Simulation summary

Within DD-RSH-CAM, lithium substituting for hafnium (LiHf) in CdI2-type HfS2 (remark: a further charge may be stable) is found to have a q_min (lowest stable charge state) of -3 e.
Within DD-RSH-CAM, interstitial potassium (K_{i}) in Al7BN8 [Cm] (alloy with ordered site occupancies) (remark: a lower state may be missing; the guest may have taken a host atom's site; the carriers may be the host's own; a further charge may be stable; this method missed its lab check) is found to have a q_min (lowest stable charge state) of 0.00 e.